compound & space group & system & theory & remark & γ$_{surf}$ [J m⁻²] \\
\hline
CsI$_{3}$ & #62 & (111)-oriented surface & r2SCAN+rVV10 & - & 0.21 \\
SrRh$_{4}$Zn$_{8}$ & #139 & (110)-oriented surface & r²SCAN & - & 1.36 \\
Sc$_{5}$Pd$_{2}$Ga$_{5}$ & #71 & (031)-oriented surface & r²SCAN & perhaps lowered by a distortion & 1.37 \\
GdHg$_{5}$ & #65 & (131)-oriented surface & r²SCAN & - & 0.52 \\
Sc$_{3}$SnO & #127 & (110)-oriented surface & r²SCAN & - & 1.16 \\
Sc$_{5}$CuIn$_{3}$ & #193 & (0001)-oriented surface & r2SCAN+rVV10 & - & 1.45 \\
B19 MoRh & #51 & (100)-oriented surface & r²SCAN & - & 2.49 \\
Zr$_{6}$ZnGa & #123 & (113)-oriented surface & r²SCAN & - & 1.84 \\
Ba$_{12}$Ga$_{3}$O$_{4}$ & #204 & (301)-oriented surface & r2SCAN+rVV10 & - & 0.56 \\
Mg$_{7}$Ta$_{16}$SbO$_{48}$ & #69 & (100)-oriented surface & r²SCAN & - & 1.19 \\
Y$_{8}$Sc$_{18}$SnN$_{27}$ & #164 & (10-11)-oriented surface & r²SCAN & - & 1.79 \\
BaPt$_{5}$Si$_{2}$ & #71 & (110)-oriented surface & r²SCAN & - & 1.10 \\
La$_{2}$Ir$_{2}$Ga & #15 & (010)-oriented surface & r²SCAN & - & 1.07 \\
ThAu$_{2}$Al$_{2}$ & #129 & (112)-oriented surface & r²SCAN & - & 1.38 \\
N2S3O5 & P21/c & (010) surface & r2SCAN+rVV10 & - & 0.15 \\
D024 ZrPd$_{3}$ & - & (10-11)-oriented surface & r²SCAN & - & 1.96 \\
ZnIn2SnP4 & I-42m & (211) surface & r²SCAN & - & 0.83 \\
C6O10N10F2 & P21/c & (110) surface & r2SCAN+rVV10 & - & 0.16 \\
Mg$_{3}$MoO$_{6}$ & #146 & (10-14)-oriented surface & r2SCAN+rVV10 & may be polar & 1.37 \\
Mg2WO5 & Cmcm & (001) surface & r²SCAN & - & 0.74 \\
Hf$_{5}$NiSn$_{3}$ & #193 & (11-20)-oriented surface, nonmagnetic calculation & r²SCAN & - & 1.59 \\
V3BO6 & Pnma & (001) surface & r2SCAN+U & - & 1.55 \\
SrCa$_{2}$CdO$_{4}$ & #166 & (01-18)-oriented surface & r²SCAN & - & 0.69 \\
B20 RuGe & - & (210)-oriented surface & r²SCAN & - & 1.80 \\